First-principles data

Crystal  Symmetry  System  Method  Result
MgGa₁₂O₁₉  No. 148  -  DFT (r2SCAN)  density 5.79 g/cm³; energy above competing phases 18 meV/atom; cohesive energy 4.94 eV/atom
LiMg₂Ga₄  No. 139  -  DFT (r2SCAN)  density 4.51 g/cm³; energy above competing phases 110 meV/atom; cohesive energy 2.46 eV/atom; states at Fermi level 0.31 per eV per atom
CdZn₃Mn₄S₈  No. 1  -  DFT (r2SCAN)  density 3.85 g/cm³; energy above competing phases 13 meV/atom; cohesive energy 3.64 eV/atom
MgMnB₄  No. 55  no spin  hybrid DFT (HSE06)  formation energy 0.01 eV per atom
Cd₅P₂I₄  No. 21  (041) surface plane  r2SCAN+rVV10  surface energy 0.39 J/m²
Ba₄ZnGaN₄  No. 12  (11-2) surface plane  r2SCAN+rVV10  surface energy 0.56 J/m²
Zn₃Sn₂P₄Te  No. 36  -  hybrid DFT (HSE06)  calculated least direct gap 0.84 eV
SrBiO₂I  No. 62  -  r2SCAN+rVV10  bulk modulus 45 GPa